DFT-HSE06 predicts that a (001)-oriented surface of LaCaSe2 (I41/amd, No. 141) (11.9 Å film) (remark: doubtful) has a work function of 2.1 eV.

DFT-r2SCAN predicts that a (10-10) film of Sc6MnAs2 (about 12 Å thick (on the ordered crystal's own axes), with La for the outermost Sc) (remark: doubtful) has a work function of 2.4 eV.

DFT-HSE06 gives a (11-20)-oriented surface of AgAuPdLa (R3m, No. 160) (4.6 Å film) (remark: doubtful) a work function of 4.0 eV.

DFT-HSE06 gives a (10-10)-oriented surface of Cu5Au (P-62m, No. 189) (3.9 Å film) (remark: doubtful) a work function of 4.5 eV.

DFT-PBEsol predicts that a (10-10)-oriented surface of PtScY (P-62m, No. 189) (18.3 Å film) has a work function of 2.9 eV.

r2SCAN+SOC gives a (100)-oriented surface of Al8Ru (I4/mmm, No. 139) (12.6 Å film) a work function of 4.0 eV.

DFT (LDA) predicts that a (10-10)-oriented surface of AlFe3Y2 (P63/mmc, No. 194) (13.4 Å film) has a work function of 2.5 eV.

DFT-PBEsol predicts that a (0001)-oriented surface of cobalt metal (P6/mmm, No. 191) (4.0 Å film) has a work function of 5.0 eV. Experiment gives Co (P63/mmc) a work function of 5.2 eV (single crystal, (0001) face, angle-resolved photoemission).

WC predicts that a (110)-oriented surface of In4Ag (I4/mmm, No. 139) (7.0 Å film) has a work function of 3.9 eV.

DFT-HSE06 gives a (110)-oriented surface of InCuPdTi (F-43m, No. 216) (6.7 Å film) a work function of 4.4 eV.

HISS gives a (110)-oriented surface of Heusler AlRh2Mn (6.3 Å film) a work function of 4.6 eV.

r2SCAN+SOC predicts that the (100) surface of La2Sc2Sb2P (I4/mmm) (9.6 Å film) has a work function of 3.2 eV.

GAM predicts that a (110)-oriented surface of Pt8Ru (I4/mmm, No. 139) (17.6 Å film) has a work function of 5.4 eV.

HSEsol gives a (11-20)-oriented surface of Sn3Cu2Au (R-3, No. 148) (10.9 Å film) a work function of 4.4 eV.

DFT (LDA) predicts that a (101)-cut slab of AgTi (about 14 Å thick) has a work function of 4.5 eV.

HSE12 gives the (11-20) surface of V4GaGeC2 (P-6m2) (5.9 Å film) a work function of 4.0 eV.